{"compound": "rhombohedral Sr6Ca2N4Se", "space_group": "R3m", "system": "+0.8% biaxial strain in the (0001) plane", "method": "hybrid DFT (HSE06)", "out-of-plane strain ε⊥ for the (0001) orientation [%]": -0.550}
{"compound": "trigonal Ga3AlPAs3", "space_group": "P3m1", "system": "-2% biaxial strain in the (0001) plane", "method": "hybrid DFT (HSE06)", "out-of-plane strain ε⊥ for the (0001) orientation [%]": 0.806}
{"compound": "rhombohedral CsK2InCl6", "space_group": "R3", "system": "+1% biaxial strain in the (0001) plane", "method": "DFT (r2SCAN)", "out-of-plane strain ε⊥ for the (0001) orientation [%]": -1.341}
{"compound": "rhombohedral Cd3Zn4Se7", "space_group": "R3m", "system": "-2% biaxial strain in the (0001) plane", "method": "hybrid DFT (HSE06)", "out-of-plane strain ε⊥ for the (0001) orientation [%]": 1.406}
{"compound": "rhombohedral ScIn3GaN5", "space_group": "R3m", "system": "-1.5% biaxial strain in the (0001) plane", "method": "hybrid DFT (HSE06)", "out-of-plane strain ε⊥ for the (0001) orientation [%]": 0.939}
{"compound": "rhombohedral InGa3P3As", "space_group": "R3m", "system": "-1% biaxial strain in the (0001) plane", "method": "hybrid DFT (HSE06)", "out-of-plane strain ε⊥ for the (0001) orientation [%]": 0.463}
{"compound": "rhombohedral Pb6CdSTe6", "space_group": "R3m", "system": "-0.75% biaxial strain in the (0001) plane", "method": "hybrid DFT (HSE06)", "out-of-plane strain ε⊥ for the (0001) orientation [%]": 0.770}
{"compound": "trigonal zinc oxide (ZnO)", "space_group": "P3m1", "system": "-1.2% biaxial strain in the (0001) plane", "method": "hybrid DFT (HSE06)", "out-of-plane strain ε⊥ for the (0001) orientation [%]": 1.010}
{"compound": "rhombohedral ScGaZnO4", "space_group": "R3m", "system": "+1.5% biaxial strain in the (0001) plane", "method": "DFT (r2SCAN)", "out-of-plane strain ε⊥ for the (0001) orientation [%]": -1.400}
{"compound": "wurtzite beryllium sulfide", "space_group": "P63mc", "system": "+1% biaxial strain in the (0001) plane", "method": "DFT (r2SCAN)", "out-of-plane strain ε⊥ for the (0001) orientation [%]": -0.323}
{"compound": "rhombohedral LiSc2NbO6", "space_group": "R3", "system": "+3% biaxial strain in the (0001) plane", "method": "hybrid DFT (HSE06)", "out-of-plane strain ε⊥ for the (0001) orientation [%]": -1.655}
{"compound": "rhombohedral ZnAlAsSe", "space_group": "R3m", "system": "-1% biaxial strain in the (0001) plane", "method": "DFT (r2SCAN)", "out-of-plane strain ε⊥ for the (0001) orientation [%]": 0.542}
{"compound": "BaPbBO3Br", "space_group": "P3", "system": "+1.2% biaxial strain in the (0001) plane", "method": "DFT (r2SCAN)", "out-of-plane strain ε⊥ for the (0001) orientation [%]": -1.200}
{"compound": "trigonal SrCa2As2", "space_group": "P-3m1", "system": "+1.2% biaxial strain in the (0001) plane", "method": "DFT (r2SCAN)", "out-of-plane strain ε⊥ for the (0001) orientation [%]": -1.345}
{"compound": "trigonal MgCd2O3", "space_group": "P-3m1", "system": "+0.75% biaxial strain in the (0001) plane", "method": "DFT (r2SCAN)", "out-of-plane strain ε⊥ for the (0001) orientation [%]": -0.594}
{"compound": "trigonal Al2BP2As", "space_group": "P3m1", "system": "+0.5% biaxial strain in the (0001) plane", "method": "DFT (r2SCAN)", "out-of-plane strain ε⊥ for the (0001) orientation [%]": -0.212}